Calculated properties

Crystal, Symmetry, Method, Excess of the RPA's formation energy over the functional's [eV per atom]
TiRuAs, Ima2, derived from VASP (r2SCAN) and from the RPA on formation and cohesion (on r2SCAN's orbitals), 0.04
HfSiS, P4/nmm, derived from ABINIT (r2SCAN) and from the RPA on formation and cohesion (on r2SCAN's orbitals), 0.068
YMoN₃, C2/c, derived from our DFT code (r2SCAN) and from the RPA on formation and cohesion (on r2SCAN's orbitals), 0.236
LaB2C, R-3m, derived from our DFT code (r2SCAN) and from the RPA on formation and cohesion (on r2SCAN's orbitals), 0.06
YRhGe2, Immm, derived from our DFT code (r2SCAN) and from the RPA on formation and cohesion (on r2SCAN's orbitals), 0.026
scheelite-type BaMoO₄, I4₁/a, derived from our DFT code (r2SCAN) and from the RPA on formation and cohesion (on r2SCAN's orbitals), 0.111
LaCu₃Ru₄O₁₂, Im3̄, derived from VASP (r2SCAN) and from the RPA on formation and cohesion (on r2SCAN's orbitals), 0.12